At the PBEsol ΔSCF on r2SCAN+rVV10 geometries level, a surface N atom (bonded to H and Al, and to Ta of the adsorbate; accepting an H bond from N, donating an H bond to N; level with the adsorbate-free surface's top heavy atom) beside the adsorbed product of the step N-H* + N-Ta(NH2)4* → (N)2Ta(NH2)3* + NH3 (earlier: TaCl5 binds at N-H and loses Cl as HCl, then NH3 replaces the grafted group's Cl with NH2, releasing HCl (four times)) on AlN(10-10) fully covered with Al-NH2 and N-H groups (one NH2 per top Al, one H per top N) (coverage 1.08 × 10¹⁴ cm⁻²) (remark: its lab check passed, but had no case like this; one NH2 had gained or lost an atom beforehand, which the equation doesn't show; the product may have lower forms) shows a N 1s core ionization energy (relative to the vacuum level of the surface with no adsorbate, calibrated using one experimental peak) of 400.76 eV and a ΔEB(N 1s) relative to the substrate line of -0.18 eV.

At the PBEsol ΔSCF on r2SCAN+rVV10 geometries level, an N atom (in a molecule with no bond to the surface; bonded to 2 C and Hf; one of 4 alike) of intact adsorbed Hf(NEt2)4 on low-cristobalite SiO2 (101) facet carrying trimethylsilyloxy groups at 2.4/nm² and OH at 2.4/nm² (coverage 0.61 × 10¹⁴ cm⁻²) (remark: its lab check passed, but had no case like this; one of several forms of this termination) shows a N 1s core ionization energy (relative to the vacuum level of the surface with no adsorbate, calibrated using one experimental peak) of 401.95 eV.

At the PBEsol ΔSCF on r2SCAN+rVV10 geometries level, an N atom (bonded to H, C and Si, and to Si of the surface; donating an H bond to N; N-C 1.56 Å, N-Si 1.93 Å, N-surface Si 1.86 Å) of intact adsorbed SiH2(NHtBu)2 on clean β-Si3N4(0001) surface (coverage 0.67 × 10¹⁴ cm⁻²) (remark: its lab check passed, but had no case like this; the surface is metastable, as it has a lower form; partly dissociated, with a bond stretched by over 18%; at best metastable, as a reacted form is lower) shows a N 1s core ionization energy (relative to the vacuum level of the surface with no adsorbate, calibrated using one experimental peak) of 404.78 eV and a ΔEB(N 1s) relative to the substrate line of 1.97 eV.